DFT results

Crystal, Symmetry, Functional, Remark, Energy of mixing from In2AsSb and In2AsP in the P3m1 structure [meV/atom]
In6As3Sb2P, P31m, PBEsol0, doubtful: it includes the strain energy of another functional's geometry, -1.320